Computed values

| Crystal | Space group | Case | Theory | Result |
|---|---|---|---|---|
| GaInN2 | P-4m2 | - | PET-MAD-S 1.6 (machine-learned potential) | G_Hill 77.56 GPa; Hill Young's modulus EH 200.4 GPa; C11 290.9 GPa; C12 57.67 GPa; C13 131.2 GPa; C33 224.7 GPa |
| Al3P2As | P3m1 | -0.75% uniaxial strain along [1-100] | PBE+D4 | calculated band gap 1.55 eV |
| NbGaCs4Br12 | R-3m | - | HSE06@PBE | calculated band gap 1.82 eV |
| Cu6GaPb | Pmm2 | -1% uniaxial strain along [100] | PW91 | density of states within about 0.2 eV of the Fermi energy 0.290 states/eV per atom |
| TiHfPb2O6 | Pmm2 | - | GGA-PBEsol | density 9.189 g/cm3; average distance from each atom to its closest neighbor 2.041 angstrom; a 4.015 angstrom; unit-cell edge length b 7.935 angstrom; lattice constant c 4.179 angstrom |
| CuCoGe2 | Pmn21 | -0.5% (100) biaxial strain | GGA-PBEsol | atomic volume 13.4 Å³/atom |
| Ti3ZrO8 | P3m1 | - | PBE+U | atomic volume 26.7 Å³/atom |
| LiSbBr4 | - | sheet | HSE | calculated lowest direct bandgap 2.949 eV |